r²SCAN run on CsSm2CuSe4 (space group Cmcm) (remark: 4f moments left out) finished: net magnetization = 0.00 μ_B/atom
r²SCAN run on As1 Ni2 Se1 (space group #187) finished: net magnetization = 0.00 μ_B/atom
r²SCAN run on C3 Co3 La3 Sr1 (space group #47) finished: net magnetization = 0.00 μ_B/atom
r2SCAN+U run on orthorhombic TbMnO₃ (remark: 4f moments left out) finished: net magnetization = 0.80 μ_B/atom
r2SCAN+U run on Ca3Fe2O5 (space group C2) (remark: the magnetic order is undecided) finished: net magnetization = 0.00 μ_B/atom
r2SCAN+rVV10 run on α-ZnC₂O₄·2H₂O finished: net magnetization = 0.00 μ_B/atom
r2SCANh run on Cd1 Hg1 O2 (space group #166) finished: net magnetization = 0.00 μ_B/atom
r2SCAN+U+rVV10 run on Br2 Cl1 Mo1 (space group #70) finished: net magnetization = 0.00 μ_B/atom
r²SCAN run on Mo2 Nb1 Sr1 Te3 (space group #6) finished: net magnetization = 0.00 μ_B/atom
r2SCAN+U run on Cu1 F6 Fe1 Na1 (space group #7) finished: net magnetization = 0.44 μ_B/atom
r²SCAN run on Br4 K1 Sc1 (space group #36) finished: net magnetization = 0.00 μ_B/atom
r²SCAN run on Bi2 Dy1 (space group #64) (remark: 4f moments left out) finished: net magnetization = 0.00 μ_B/atom
r²SCAN run on Ir2ZnSn2 (space group P-3m1) finished: net magnetization = 0.00 μ_B/atom
r²SCAN run on Au1 F4 Li1 (space group #112) finished: net magnetization = 0.00 μ_B/atom
GGA-PBE run on Cd2AuGaO4 (space group P-3m1) finished: net magnetization = 0.02 μ_B/atom
r2SCAN+rVV10 run on P2 Ru1 Ti1 (space group #11) finished: net magnetization = 0.00 μ_B/atom